r2SCAN-D4//ωB97X-D3(BJ) gives the gas-phase addition of SiH4 to MoO2(acac)2 giving Mo(SiH3O)(acac)2(OH) (acac: acetylacetonate) (remark: not checked against measurements) a Δ_rH(298 K) of -93.7 kJ mol⁻¹.